First-principles data

crystal	space group	functional	result
monoclinic Al1 Lu1 O8 Ta2	#3	DFT (PBEsol)	harmonic mean of the directional hole effective masses 1.629 m₀; Voigt–Reuss–Hill shear modulus 66.59 GPa; Young's modulus (Voigt–Reuss–Hill average) 179.2 GPa; ω_max(Γ) of the simulation cell 817.9 1/cm; Hill-averaged Poisson ratio 0.346; longitudinal sound speed in the polycrystalline material 5.769 km/s
trigonal Al2 Mg2 Se3 Te2	#164	DFT-LDA	harmonic mean of the directional hole effective masses 0.804 m₀